Computed values

r2SCAN+rVV10 gives a zero-bias MIM junction of FE Hf<sub>0.5</sub>Zr<sub>0.5</sub>O<sub>2</sub>(001) (Pca2_1) with Mo(110) on both sides (8 cation planes thick, ordered alloy, bcc Mo strained to fit the film, abrupt single-domain model, polarization counted from cubic fluorite, with Ta in place of the metal of the electrode's first plane at its top interface, polarized away from the top interface, at the interface that the polarization points toward) (remark: not checked against measurements; the film reconstructed here) a d(outermost film cations–first electrode plane) of 2.56 Å, a buckling of the interfacial electrode plane of 0.31 Å, an electrode Bader charge (half nearest the interface) of 0.26 e/nm², an average Bader charge of the film's outermost O atoms of -1.26 e and a largest outward offset of the film's O from its terminal cation layer of 1.08 Å.
r2SCAN molecular dynamics predicts that one impact of a neutral 25 eV Ar atom on reconstructed bare monoclinic HfO<sub>2</sub>(001) (θ<sub>i</sub> = 0°, b = 1.65 Å from O at −0.1 Å and 1.17 Å from O at −1.7 Å relative to the top, T<sub>slab</sub> = 0 K, depth positive below the host's top atom and negative above) (remark: the total energy wasn't well conserved; one trajectory, not a mean) has a ΔE<sub>pot</sub> at 284.1 fs of 8.90 eV.